First-principles data

crystal  case  functional  remark  q_Bader(Ne) [e]  largest atomic displacement u_max (glass atoms only) [angstrom]  E_strain (glass) [eV]
amorphous silicon oxycarbide with 9% C and no H (modelled as Si42C10O64)  one Ne atom, at one cell's bottleneck, in a ring of 7 Si and 7 O atoms, centred 2.28 Å from the nearest atom of the undisturbed glass, closest contact Ne to O 2.43 Å, at the transition state  r²SCAN+rVV10  the glass is a bond-switching model  -0.03  0.16  0.07
amorphous hydrogenated carbon (a-C:H) containing 36 at.% hydrogen (C96H54 model)  one Ne atom, at one cell's bottleneck, in a ring of 27 C atoms, centred 1.46 Å from the nearest atom of the undisturbed glass, closest contact Ne to H 1.97 Å, at the transition state  r²SCAN+rVV10  the glass is a bond-switching model  -0.05  0.62  0.32